| Formula | System | Theory | Remark | Result |
|---|---|---|---|---|
| unterminated 4H-SiC(112̄0) surface | Cl atom (bonded to Si of the surface) of reacted SiCl4 (split into Cl3Si (on C and Si) and Cl (on Si)), coverage 0.93 per nm² | r²SCAN ΔSCF on r²SCAN+rVV10 geometries | its lab check passed, but had no case like this; other products may be lower | Cl 2p3/2 BE (vs. E_vac of the adsorbate-free surface, one-point calibration to experiment) 204.22 eV |
| θ-TaN(0001), with a full layer of NH in the places of the next N | Cl atom (in Cl3H2NTa; bonded to Ta; accepting 2 H bonds from N; one of 3 alike) of the adsorbed product of the step N-TaCl4* + NH2 → N-TaCl3(NH2)* + Cl (earlier: TaCl5 binds at N-H and loses Cl as HCl), coverage 1.12 per nm² | PBEsol ΔSCF on r²SCAN+rVV10 geometries | its lab check passed, but had no case like this; an idealized termination; the slab is probably too thin, so it may be 0.4 eV off; the product may have lower forms | Cl 2p3/2 binding energy (referenced to the Fermi level, calibrated to one measured line) 198.86 eV |
| hydroxylated wurtzite ZnO(0001) with a bridging OH density of 5.6 × 10¹⁴ cm⁻² | Cl atom (in AlCl2; bonded to Al) of reacted AlCl3 (split into AlCl2 (on O and Zn) and Cl (on Zn)), coverage 0.92 per nm² | r²SCAN ΔSCF on r²SCAN+rVV10 geometries | its lab check passed, but had no case like this; the slab has an unscreened polarization field; the slab's own field lowers the top's lines by roughly 0.2 eV against the substrate's; other products may be lower | Cl 2p3/2 BE (vs. E_vac of the adsorbate-free surface, one-point calibration to experiment) 202.37 eV |
| fluorinated bixbyite Y₂O₃(111) with a bridging fluorine density of 3.1 × 10¹⁴ cm⁻² | Cl atom (bonded to 2 Y of the surface) of reacted SiMe3Cl (split into C3H9Si (on O) and Cl (on Y)), coverage 0.52 per nm² | PBEsol ΔSCF on r²SCAN+rVV10 geometries | its lab check passed, but had no case like this; other products may be lower | Cl 2p3/2 BE (vs. E_vac of the adsorbate-free surface, one-point calibration to experiment) 203.00 eV |
| clean Pt(111) | Cl atom (bonded to 3 Pt of the surface) of reacted Si2Cl6 (split into Cl3Si (on Pt), Cl2Si (on Pt) and Cl (on Pt)), coverage 0.94 per nm² | RPBE ΔSCF on r²SCAN+rVV10 geometries | its lab check passed, but had no case like this; other products may be lower | Cl 2p3/2 binding energy (referenced to the Fermi level, calibrated to one measured line) 198.41 eV |
| aminated monoclinic HfO₂(001) (bridging NH₂: 3.8 nm⁻², bridging OH: 3.8 nm⁻²) | Cl atom (bonded to Cl; accepting an H bond from N) of intact adsorbed Cl2, coverage 0.95 per nm² | HSE06 ΔSCF on r²SCAN+rVV10 geometries | its lab check passed, but had no case like this; the surface is metastable, as it has a lower form; at best metastable, as a reacted form is lower; a bond of the surface opens | Cl 2p3/2 BE (vs. E_vac of the adsorbate-free surface, one-point calibration to experiment) 201.85 eV |
| bare (110) surface of rutile SnO₂ | Cl atom (bonded to Sn of the surface) of reacted SiMe3Cl (split into C3H9Si (on O) and Cl (on Sn)), coverage 0.78 per nm² | PBEsol ΔSCF on r²SCAN+rVV10 geometries | its lab check passed, but had no case like this; other products may be lower | Cl 2p3/2 BE (vs. E_vac of the adsorbate-free surface, one-point calibration to experiment) 204.17 eV |
| (2×1)-reconstructed Si(100) surface with one Si–OH and one Si–H per dimer, all Si–OH on the same side of the row | Cl atom (bonded to Si; one of 2 alike) of intact adsorbed SiCl2, coverage 0.85 per nm² | HSE06 ΔSCF on r²SCAN+rVV10 geometries | its lab check passed, but had no case like this; the surface is metastable, as it has a lower form; at best metastable, as a reacted form is lower | Cl 2p3/2 BE (vs. E_vac of the adsorbate-free surface, one-point calibration to experiment) 203.23 eV |
| Ge(100)-(2×1), with one H on each dimer atom | Cl atom (in ClFH; bonded to H and F) of reacted ClF3 (split into ClF (on H) and 2 × F (on Ge)), coverage 0.78 per nm² | PBEsol ΔSCF on r²SCAN+rVV10 geometries | other products may be lower; less sure, as electrons probably drifted into a level that the hole pulls down | Cl 2p3/2 BE (vs. E_vac of the adsorbate-free surface, one-point calibration to experiment) 203.77 eV |
| clean W(110) | Cl atom (bonded to Si) of intact adsorbed SiCl4, coverage 0.88 per nm² | r²SCAN ΔSCF on r²SCAN+rVV10 geometries | its lab check passed, but had no case like this; at best metastable, as a reacted form is lower; a charge-transfer final state, so the main line may lie higher | Cl 2p3/2 binding energy (referenced to the Fermi level, calibrated to one measured line) 200.77 eV |